First-principles data

| compound | system | method | strain energy [meV per atom] | uniaxial stress (tension positive) [GPa] |
|---|---|---|---|---|
| zinc-blende CdTe | +0.8% uniaxial deformation along [110] | r²SCAN | 0.275 | 0.313 |